Computed values

compound & space group & functional & remark & hole conductivity effective mass (directional harmonic mean) [m_0] \\
\hline
Pb2ZrHfO6 & Pmm2 & GGA-PBE & doubtful & 0.611 \\